DFT results

| Crystal | Symmetry | System | Method | Remark | Midgap formation energy [eV] | Preferred defect charge q with the electron chemical potential at mid-gap [e] |
|---|---|---|---|---|---|---|
| cubic ordered Ga₀.₇₅Al₀.₂₅P | P4̄3m | Sb_Al defect, ordered alloy, chemical potentials referenced to the elemental phases | rev-vdW-DF2 with HSE06 band edges | not checked against measurements | 3.37 | 1 |